Calculated properties

Calculations on the etch step (*O)SiCl3 + HCl(g) → *OH + SiCl4(g) (HCl breaking the last Si-O back bond; once the site has reacted with 2 HCl) on α-cristobalite SiO₂(101) surface with 4.9 single silanols/nm² (1.63 nm² supercell) with r²SCAN+rVV10 yield a vacuum-referenced highest occupied eigenvalue of the slab prior to the step of -8.18 eV, an E_LUMO (slab, before reaction, vs. vacuum) of -1.56 eV, a vacuum-referenced energy of the slab's highest occupied state after reaction and desorption of any volatile product of -8.15 eV and a bottom of the slab's unoccupied states relative to vacuum at the end of the step, with any evolved gas removed of -1.52 eV.